DFT results

monoclinic Ca₃La₂Sb₃O₁₄ (C2/m); r2SCAN; states at the Fermi level: 0.29 per eV per atom
Ag5Zn3 (Cmmm); r2SCAN; states at the Fermi level: 0.26 per eV per atom
tetragonal Pd₂PtCu₅ (I4/mmm); r2SCAN; states at the Fermi level: 0.25 per eV per atom
trigonal PdF₃ (P321); r2SCAN; states at the Fermi level: 0.23 per eV per atom
monoclinic La₆SbSe₂S₃ (C2/m); r²SCAN+rVV10; states at the Fermi level: 0.46 per eV per atom
Pd4Pt4Ag (I4/mmm); r2SCAN; states at the Fermi level: 1.40 per eV per atom
monoclinic Y₂Ni₇Zn₃ (P2/m); r2SCAN; states at the Fermi level: 0.54 per eV per atom
YNiSiC (P4/nmm); r2SCAN; states at the Fermi level: 0.36 per eV per atom